DFT results

ωB97X-D3(BJ) predicts that the Nb(CH3)3Cl2 + CH3 → Nb(CH3)3Cl + CH3Cl TS (abstraction, gas phase) (doublet path) has a magnitude of the imaginary frequency of 697 cm-1, a Nb-C distance (additional bond between the two reactants) of 3.96 Å, a Nb-C Mayer bond order (additional bond between the two reactants) of 0.18, a total Hirshfeld charge on the first reactant's atoms of -0.07 e and a net spin population on the first reactant's atoms of 0.48.

RPBE//r²SCAN+rVV10 predicts that the reaction In(dmae)2* + F* + Hdmae(g) → In(dmae)3* + HF(g) (dmae = 2-dimethylaminoethoxide) at a top In atom (originally bonded to 6 F) on InF3 surface with (01-12) orientation (1.17 nm² cell) (remark: not checked against measurements; crowded by its periodic images) has a reaction energy of the ligand's uptake of 1.29 eV.

LAK on r²SCAN geometries predicts that an O atom (bonded to 1 Ga and 2 Zn; 3.08 Å from the defect) at interstitial H (charge -1; as a hydroxyl; nearest metals Zn at 2.4 Å, Zn at 2.5 Å, Ga at 2.6 Å, Zn at 2.7 Å and Ga at 2.9 Å) in amorphous oxide of Ga and Zn in the atomic ratio 1:1 (remark: such values missed their lab check; a learned potential made the glass; metals trap two of the electrons) has a quadrupole coupling C_Q of ¹⁷O of 3.74 MHz.

RPBE//r²SCAN+rVV10 gives the etch step (*N)2(*NH)Si(CH3) + HCl(g) → (*N)2(*NH)SiCl + CH4(g) (HCl replacing CH3) on β-phase Si3N4 (0001) surface functionalized with NH2 at 6.0 groups/nm² and NH at 6.0 groups/nm² (1.50 nm² cell) (remark: not checked against measurements; a proton is already shared or passed in the adsorbed state) an adsorption energy before reaction (negative if bound) of -0.44 eV.

PBEsol on r²SCAN+rVV10 geometries gives substitutional N_O defect at the (010) 180° domain wall of Pca2_1 Hf0.5Zr0.5O2 (with the tetragonal pattern kept and the polar layers in register, cations ordered in planes that alternate along c, at -1% biaxial strain across the polar axis, charge -1, defect at (0.25, 0.75, 0.25) of the non-polar parent's cell, 3-fold O site, one defect per 53 Å² of wall, wall moving with oxygen staying in its cation tetrahedron) (remark: not checked against measurements) a barrier for the same area of wall without the defect of 0.080 eV.

r²SCAN ΔSCF on HSE06 geometries predicts that a C atom (bonded to 4 Si at 1.86 to 1.89 Å; 2.2 Å from the defect's centre; 6.8 Å into the 4H-SiC from the interface) at interstitial H (charge -1; 6.8 Å into the 4H-SiC from the interface) in a stack of nitrided 4H-SiC(11-20)/SiO2 stack (remark: atoms' shifts narrowly missed their lab check; one small model of the interface) has a core-level C 1s binding-energy shift (relative to the mean line inside the 4H-SiC without the defect) of -0.71 eV.

optB88-vdW//rev-vdW-DF2 predicts that the reaction Ru(cymene)(tmm)* → Ru(cyclo[C(C(CH3)2)CHCHC(CH3)CHCH])(tmm)* + H* on Ru(0001) precovered with 10.1 H per nm² (1.59 nm² cell, cymene: p-cymene, tmm: trimethylenemethane) (remark: the same calculation in rev-vdW-DF2 missed its lab check on clean surfaces' barriers; the search may have missed a lower arrangement of the layer; any barrier to entering the layer is left out) has an energy of the transition state relative to the gas-phase reactant of -1.06 eV.

HSE06 ΔSCF on r²SCAN+rVV10 geometries gives an N atom (bonded to 2 C and Zr, and to Al of the surface) of intact adsorbed ZrCp(NMe2)3 on a-Al2O3 functionalized with OH at 7.2 groups/nm² (coverage 0.45 per nm²) (remark: not checked against measurements; one small patch, and a learned potential made the glass; the surface is metastable, as it has a lower form; at best metastable, as a reacted form is lower; a bond of the surface opens) a core-level N 1s binding-energy shift (relative to N bonded to 2 C and Zr in gaseous ZrCp(NMe2)3, a mean over 3 such atoms) of 0.87 eV.

BEEF-vdW on rev-vdW-DF2 geometries predicts that an ordered monolayer of the carboxylic acid C7H6O2 (R-COOH → RCOO* + H*, R = phenyl, H* on a surface anion) on pristine GaN(10-10) (4.06 molecules per nm², 2 per cell) (remark: this kind of calculation missed its lab check; such changes were mostly too negative) has a change in work function on coating (the step in the vacuum level, with no band bending) of -1.17 eV.

LAK + defect scattering theory gives the rearranged defect that began as N on Os's site in OsSi (Pm-3m) (remark: not checked against measurements; a host atom left its site as it relaxed; spin-orbit coupling would change it; another form has nearly the same energy) a residual resistivity in the dilute limit of 28.2 μΩ cm per at.%.

DFT-r2SCAN gives an O atom (bonded to 3 In; 3.54 Å from the defect) at interstitial H (charge +1; as a hydroxyl; nearest metals In at 2.7 Å, In at 2.7 Å, In at 2.7 Å, In at 3.2 Å and In at 3.8 Å) in am-In2O3 (remark: not checked against measurements; a learned potential made the glass; the structure isn't a minimum in HSE06; without the cell's charged background, about 0.2 eV higher per unit of positive charge; with the core hole its sign may differ) an initial-state O 1s binding-energy shift (relative to its element's mean in the defect-free film) of -0.70 eV and an initial-state O 1s binding-energy shift (relative to the same atom without the defect) of -0.01 eV.

rev-vdW-DF2 gives the bond-breaking step that turns adsorbed CHC(C)NH2 into adsorbed CHC(C)NH plus hydrogen adatom on Co/Si-terminated CoSi2(110) a N-H distance in the transition state (breaking bond) of 1.40 Å, a magnitude of the transition state's imaginary frequency (rigid slab) of 1111 cm-1, a net Bader charge on the adsorbate in the transition state of -2.62 e and a zero-point correction to the forward barrier of -0.16 eV.

DFT-r2SCAN predicts that S migration by the vacancy mechanism in MgO (Fm-3m) (path: the lowest for long-range travel, on O's site, paired with a vacancy of O, charge +2) (remark: not checked against measurements) has a lowest principal value of the saddle's elastic dipole less the ground state's orientation average (positive if it expands the crystal) of -2.1 eV, a middle principal value of the saddle's elastic dipole less the ground state's orientation average (positive if it expands the crystal) of 5.7 eV and a highest principal value of the saddle's elastic dipole less the ground state's orientation average (positive if it expands the crystal) of 16.5 eV.

r²SCAN + T-matrix gives a fluorine substitutional on phosphorus (F_P) in zinc-blende indium phosphide (F-43m, #216) (charge +2, F relaxed off the site) (remark: not checked against measurements; the defect's scattering is probably a little low; a charged defect's resonance can depend on the cell's size; rough, as a distortion around the defect is nearly unstable) a lowest resonant phonon-scattering frequency (sharp or broad, from the scattering phase shifts) of 1.2 THz.

LAK on r²SCAN geometries gives InGaZnO4 (R3m) with Sb on 4% of the Zn sites (4.9×10²⁰ cm⁻³) (crystal with Ga and Zn in separate layers, periodic array of neutral dopants, at the undoped r2SCAN lattice, site symmetry m, no spin-orbit coupling) (remark: not checked against measurements) a Fermi level above the conduction band edge (undoped host with as many electrons in jellium) of 0.763 eV.

rev-vdW-DF2//r²SCAN+rVV10 gives the removal of one surface atom as Ir(g) on Ir(100) + 6.8 Cl/nm² (adsorbed on the bare surface) (1.18 nm² cell) (remark: not checked against measurements; an upper bound) a removal energy (at the easiest site found, with any ligands taken from the surface) of 8.14 eV.

ωB97X-D3(BJ) predicts that the saddle point for the gas-phase SiF3OCH3 + CH3OH → SiF2(OCH3)2 + HF protonolysis reaction (singlet path) has a Si-F distance (breaking bond) of 2.00 Å, a Si-F Mayer bond order (breaking bond) of 0.53, a H-O distance (breaking bond) of 1.15 Å, a H-O Mayer bond order (breaking bond) of 0.53, a Si-O distance (forming bond) of 1.75 Å and a Si-O Mayer bond order (forming bond) of 0.84.

optB88-vdW//rev-vdW-DF2 gives AlH3(N(CH3)3)(a) → AlH2(N(CH3)3)(a) + H(a) over Mo (110) at an I precoverage of 5.3 per nm² (1.12 nm² cell) (remark: the same calculation in rev-vdW-DF2 missed its lab check on clean surfaces' barriers; it may split as it lands) an activation barrier from the adsorbed reactant of 0.29 eV.

RPBE//rev-vdW-DF2 gives the loss of one H atom from adsorbed BHF2 to the Rh(100) surface, leaving BF2* and H* (remark: no saddle was found on the path) an energy of the proposed path's top above the adsorbed reactant of 0.00 eV and an energy of the proposed path's top relative to the gas-phase reactant of 0.04 eV.

PBEsol on HSE06 geometries gives a hydrogen interstitial defect next to a substitutional tin atom (H_i–Sn_Ge) in diamond-cubic germanium (at the measured lattice, charge 0, spin 1/2, about C3v symmetry, nucleus: Ge with 4 Ge at 2.45 Å, 6.26 Å from the atom with the most spin, mean of 3 alike) (remark: this charge is never the stable one; not a gapped ground state in this method; sensitive to the k-mesh; the isotropic part lacks core polarization) an isotropic ⁷³Ge hyperfine coupling a of -2.05 MHz and an axial ⁷³Ge hyperfine coupling b (A∥ = a + 2b) of -0.29 MHz.

DD-PBE0 on HSE06 geometries predicts that a scandium substitutional on hafnium next to a fluorine substitutional on oxygen (Sc_Hf–F_O) in orthorhombic HfO2 (hafnia) (Pca21, #29) (charge +1, spin 1/2, on the O site with 3 Hf at a mean 2.10 Å, about C1 symmetry, nucleus: Hf with 7 O at 2.09 to 2.21 Å, 2.14 Å from the atom with the most spin) (remark: a lower, rearranged state exists; the electron may be partly the host's own; the isotropic part lacks core polarization) has an isotropic ¹⁷⁷Hf hyperfine coupling a of -19.7 MHz and an axial ¹⁷⁷Hf hyperfine coupling b (A∥ = a + 2b) of -0.75 MHz.

ωB97M-V/SMD//B3LYP-D4 gives the aqueous cleavage of the Si-N bond of Si(NH2)2F-NHSiH3 (a cluster model of silicon nitride) by water (helped by H2SO4) (3 further explicit waters, etchant at 1 mol/L, its parts already together, associative path) (remark: this method missed its lab check) an electronic energy of the reactant complex relative to the separated reactants of -71.0 kJ/mol.

rev-vdW-DF2 gives Al(CH3CH(CH2)CH3) adsorbed on Al/Cu-terminated η2-CuAl(001) (axes b < c < a) a net Bader charge on the adsorbate of 0.50 e, a work function change on adsorption (one adsorbate per 1.23 nm²) of 0.09 eV and a highest harmonic wavenumber of the adsorbate of 3001 cm-1.

r²SCAN+rVV10 predicts that the band of the rock of CH3 bonded to In (the lower in wavenumber of 2 such; 2 modes per cell) at the reacting site after the step Hf-O-H* + InMe3 → Hf-O-InMe2* + CH4 (earlier: HfCl4 binds at O-H and loses Cl as HCl, then H2O replaces the grafted group's Cl with OH, releasing HCl (three times)) on α-cristobalite SiO2(101) slab bearing 4.9 single silanols (≡Si-OH) per square nanometer of surface (1.6 nm² cell) (remark: such values missed their lab check in r2SCAN+rVV10; the product may have lower forms; less sure, as it couples to atoms that were held) has a harmonic wavenumber (intensity-weighted mean) of 692 cm-1 and a harmonic wavenumber with D in place of H of 522 cm-1.

PBEsol on HSE06 geometries predicts that a germanium substitutional on zirconium next to a gallium substitutional on zirconium (Ge_Zr–Ga_Zr) in monoclinic zirconium dioxide (charge 0, spin 1/2, about C1 symmetry, nucleus: O with 1 Ge at 1.88 Å and 1 Zr at 2.37 Å, with the most spin) (remark: a lower, rearranged state exists) has an isotropic ¹⁷O hyperfine coupling a of -48.2 MHz, an axial ¹⁷O hyperfine coupling b (A∥ = a + 2b) of -76.9 MHz, a quadrupole coupling eQVzz/h of ¹⁷O of 8.62 MHz and a net spin on the atom (in its Voronoi cell) of 0.507 electrons.

ωB97M-V//ωB97X-D3(BJ) gives the protolytic elimination of HF from RhF6 + H2O2 to form Rh(OOH)F5 in the gas phase (remark: this method missed its lab check on activation energies; part of the path wasn't followed, so the barrier may be higher) an activation enthalpy at 298 K (from separated reactants, doublet path) of -35.6 kJ/mol.

DD-PBE0 on HSE06 geometries gives a nitrogen substitutional on oxygen next to a gallium substitutional on hafnium (N_O–Ga_Hf) in HfZrO4 (HZO) (Pc, #7) (polar orthorhombic phase, Hf and Zr in alternate (001) planes, charge +1, spin 1/2, on the O site with 2 Hf and 1 Zr at a mean 2.11 Å, about C1 symmetry, nucleus: Zr with 7 O at 2.04 to 2.31 Å, 3.08 Å from the atom with the most spin) (remark: the isotropic part is numerically unsure by about 3 MHz; the isotropic part lacks core polarization) an isotropic ⁹¹Zr hyperfine coupling a of -19.6 MHz.

DFT-HSE06 predicts that a regular As-As bond with added 2 F near the interface of Al2O3 on As-terminated GaAs(001) (1.0 Å into the GaAs from interface 1, the upper As-terminated (001) face of GaAs against Al2O3) (remark: one site in one model; not checked against measurements) has a binding energy (positive if bound) relative to 2 free F atoms (charge 0 before and after) of 8.43 eV.

r²SCAN+rVV10 gives SiMe2(NMe2)2 adsorbed on chlorinated rutile TiO2(110), with 2.6 terminal Cl and 2.6 bridging Cl per nm² (coverage 0.87 per nm², intact) (remark: the gap nearly closes, so it's sensitive to the cell and method) a net Bader charge on the adsorbate of 0.35 e, a vacuum level shift on adsorption of -1.35 eV and a magnitude of the adsorbate's Hirshfeld spin moment of 0.35 μB.

DD-r²SCAN predicts that Mg on Si's site next to Sc on Si's site in 4H-SiC (P63mc) (in its lowest form at each charge) (remark: the spin is unsure; not checked against measurements) has a lowest principal value of the elastic dipole (positive if it expands the crystal) (charge -1, Fermi level at the valence band top) of 19.8 eV, a middle principal value of the elastic dipole (positive if it expands the crystal) (charge -1, Fermi level at the valence band top) of 24.1 eV and a highest principal value of the elastic dipole (positive if it expands the crystal) (charge -1, Fermi level at the valence band top) of 29.8 eV.

RPBE//r²SCAN+rVV10 gives the etch step (*Si)2(*SiBr)SiBr + Cl(g) → (*Si)2SiBrCl + *SiBr• (Cl• breaking the Si-Si dimer bond) on Si(100)-(2×1), with one Br on each dimer atom (1.18 nm² cell) (remark: not checked against measurements; without the halogen atom's spin-orbit coupling) an adsorption energy before reaction (negative if bound) of -0.29 eV, a reaction energy (from the separated reactants to the product) of -0.25 eV and a reaction energy (from the separated reactants to the product, at the best site found) of -0.43 eV.

ωB97M-V//r²SCAN+rVV10 predicts that the reaction CH3* + H* → CH4(g) (recombinative desorption) at two top atoms that face each other across a trough (Al-CH3 and Sb-H) on otherwise clean AlSb(110) (1.61 nm² cell) (remark: r2SCAN+rVV10 missed its lab check on barriers) has an activation barrier of 1.36 eV and a reverse barrier (from the adsorbed products) of 2.04 eV.